First-principles data

1. LiMnPO in Pmma: GGA-PBEsol energy of formation -1.17 eV/atom
2. sulvanite-type copper niobium sulfide: PET-MAD-S 1.6 (machine-learned potential) energy of formation -0.74 eV/atom